First-principles data

1. tantalum cobalt nitride Ta$_{4}$Co$_{2}$N (Fd$\bar{3}$m), Cu$_\text{Co}$ center, 1 of 8 replaced: PBE substitution energy 0.5 eV
2. gallium selenide GaSe, Br$_\text{Se}$ center in a sheet, 1 of 18 replaced: r2SCAN (remark: doubtful: it includes the strain energy of another functional's geometry) substitution energy 1.6 eV
3. GaB5P3As3 (P3m1), zinc replacing boron (site 3 of 5), 1 in 15: r2SCAN substitution energy 0.5 eV
4. Cd$_{3}$ZnS$_{3}$Se (Pm), Li$_\text{Zn}$ center, 1 of 4 replaced: SevenNet-l3i5 (machine-learned potential) substitution energy -0.2 eV
5. Nb2SC MAX phase (P63/mmc), O substituting for C, 1 in 8: PBEsol substitution energy -1.0 eV
6. SnReS4 (P-6m2), Sb substituting for S (next to 3 Re), 1 in 16: LDA (remark: doubtful: it includes the strain energy of another functional's geometry) substitution energy 0.4 eV
7. MoSeTe (P$\bar{6}$m2), Cr$_\text{Mo}$ center (next to 6 Se), 1 of 8 replaced: rev-vdW-DF2 (remark: doubtful) substitution energy 0.9 eV
8. ordered MgS$_{0.5}$Se$_{0.5}$ (P3m1), Cl$_\text{Se}$ center (site 1 of 2), 1 of 8 replaced: PBE substitution energy 1.2 eV
9. WNb$_{2}$ intermetallic (P$\bar{3}$m1), Ta$_\text{W}$ center, +1% biaxial strain in the (0001) plane (cubic {111}), 1 in 9 substituted: r2SCAN+rVV10 substitution energy 0.0 eV
10. GaAl3O6 (R3), Si substituting for Al (site 1 of 3), 1 in 12: PET-OMat-S (machine-learned potential) substitution energy 2.5 eV
11. CuPt-ordered Ga$_{0.5}$Al$_{0.5}$As, In$_\text{Al}$ center, 1 of 7 replaced: PBE+D3(BJ) (remark: doubtful: it includes the strain energy of another functional's geometry) substitution energy 0.6 eV
12. lead cadmium tin telluride Pb$_{4}$CdSnTe$_{6}$ (P$\bar{3}$m1), Sb$_\text{Pb}$ center (site 2 of 2), 1 of 12 replaced: PET-OMat-S (machine-learned potential) substitution energy 0.8 eV
13. In$_{3}$Ga$_{4}$P$_{5}$As$_{2}$ (Cm), Si$_\text{As}$ center (next to 3 Ga and 1 In), 1 of 4 replaced: r2SCAN substitution energy 1.8 eV
14. La3GaBr3 (Pm-3m), Cl substituting for Br, 1 in 12: PBE substitution energy -0.4 eV
15. ZrSiS (P4/nmm), O$_\text{S}$ center, 1 of 8 replaced: MACE-MPA-0 (machine-learned potential) substitution energy -0.8 eV
16. Na2Mg2SbAs (Pmma), Se substituting for Sb, 1 in 4: PET-OMat-S (machine-learned potential) substitution energy -0.9 eV
17. gallium nitride GaN (Cmc2$_{1}$), Mg$_\text{Ga}$ center, 1-in-16 doping, with +1.2% equibiaxial strain parallel to (11$\bar{2}$0): LDA substitution energy 1.1 eV
18. Si$_{4}$C$_{3}$Ge (Amm2), Sn$_\text{Ge}$ center, 1 of 4 replaced: PET-OMAD-S (machine-learned potential) substitution energy 2.2 eV
19. BP, Ge substituting for B in a sheet, 1 in 16: optB86b-vdW (remark: doubtful: it includes the strain energy of another functional's geometry) substitution energy 1.8 eV
20. Al$_{2}$CS (R3m), P$_\text{C}$ center, 1 of 7 replaced: LDA (remark: doubtful: it includes the strain energy of another functional's geometry) substitution energy -1.0 eV
21. LaRh3B (Pm-3m), C substituting for B, 1 in 8: PBEsol substitution energy 1.2 eV
22. HfSTe (P3m1), P$_\text{S}$ center, 1 of 9 replaced: r2SCAN+D3(BJ) substitution energy 1.8 eV
23. CSi$_{7}$ (Amm2), As$_\text{C}$ center, 1 of 4 replaced: PBEsol substitution energy -1.9 eV
24. IrCuAl$_{4}$ intermetallic (I422), Ga$_\text{Ir}$ center, 1 of 4 replaced: PBE substitution energy 2.4 eV
25. ordered Ge$_{0.25}$Si$_{0.75}$O$_{2}$ (P$\bar{4}$), Al$_\text{Si}$ center (site 2 of 2), 1 of 6 replaced: MACE-MPA-0 (machine-learned potential) substitution energy 1.6 eV
26. Mo$_{2}$SSe$_{2}$Te (P3m1), As$_\text{Se}$ center (site 1 of 2), 1 of 8 replaced: MACE-MPA-0 (machine-learned potential) (remark: doubtful: it includes the strain energy of another functional's geometry) substitution energy 1.5 eV
27. Ga2NAs (R3m), C substituting for N, 1 in 7: r2SCAN substitution energy 0.9 eV
28. indium gallium nitride InGa$_{2}$N$_{3}$ (Cm), Pb$_\text{In}$ center (site 1 of 2), 1 of 4 replaced: PBE+D3(BJ) (remark: doubtful: it includes the strain energy of another functional's geometry) substitution energy 2.3 eV
29. CoNiCu$_{4}$ intermetallic (R$\bar{3}$m), Pd$_\text{Ni}$ center, 1 of 4 replaced: SevenNet-0 (machine-learned potential) (remark: doubtful: it relaxed to a cell whose proportions differ from the given one's by over 8%) substitution energy -0.6 eV
30. Hf$_{5}$Zr intermetallic (P$\bar{6}$m2), Ta$_\text{Hf}$ center (site 2 of 3), 1 of 20 replaced: PET-MAD-S 1.6 (machine-learned potential) substitution energy 0.5 eV
31. K2NiF4-type Rb$_{2}$MgF$_{4}$ (I4/mmm), Au$_\text{Mg}$ center, 1 of 5 replaced: PBE (remark: doubtful: it includes the strain energy of another functional's geometry) substitution energy 8.8 eV
32. gallium aluminum nitride GaAl$_{5}$N$_{6}$ (P31m), O$_\text{N}$ center (site 2 of 3), 1 of 18 replaced: PBEsol substitution energy -0.3 eV